HSE06 ΔSCF on r2SCAN geometries gives a Zn atom (with a share of the trapped electrons; neighbours O at 1.89 and 1.95 Å; nearest metal Zn at 2.56 Å; 1.77 Å from the defect) at an O vacancy with one H 3.7 Å away (charge -1; as H on metal; the missing O was bonded to 1 In and 2 Zn; the metals nearest to the vacant site are In at 1.7 Å, Zn at 1.8 Å, Zn at 1.9 Å, Zn at 2.5 Å and Zn at 3.2 Å) in low-density amorphous InGaZnO₄ (5.24 g/cm³) (remark: not checked against measurements; a learned potential made the glass; metals trap two of the electrons, and in HSE06 such forms are almost never as stable as charge +1; without the cell's charged background, about 0.2 eV higher per unit of positive charge) a ΔE_B(Zn 2p) with respect to the pristine-film Zn average of 0.11 eV.

HSE06 ΔSCF on r2SCAN geometries predicts that a Zn atom (neighbours O at 1.89, 1.91 and 1.92 Å; nearest metal Zn at 3.05 Å; 2.2 Å from the defect) at an O vacancy (charge +2; the missing O was bonded to 2 Ga and 1 Zn; nearest metals Zn at 2.2 Å, Ga at 2.7 Å, Ga at 3.3 Å, Ga at 3.5 Å and Zn at 3.5 Å) in a-GaZnO (Ga:Zn = 2:1) (remark: not checked against measurements; a learned potential made the glass; without the cell's charged background, about 0.2 eV higher per unit of positive charge) has a ΔE_B(Zn 2p) with respect to the pristine-film Zn average of 0.29 eV.